Simulation summary

1. monoclinic zirconia, defect pair of a Cl dopant on an O site and a Hf dopant on a Zr site, charge 0, spin 1/2, on the O site with 3 Zr at a mean 2.09 Å, about C1 symmetry, nucleus: Zr with 6 O at 2.10 to 2.27 Å and 1 Cl at 2.44 Å, with the most spin: HSE06 (remark: hardly checked against measurements for such a metal; much of the isotropic part may be the PAW potential's error; the isotropic part is numerically unsure by about 3 MHz; the orbital term is left out, and may be large; the isotropic part lacks core polarization) principal ⁹¹Zr hyperfine value (smallest in size) 40.2 MHz, principal ⁹¹Zr hyperfine value (middle in size) 61.8 MHz, principal ⁹¹Zr hyperfine value (largest in size) 82.4 MHz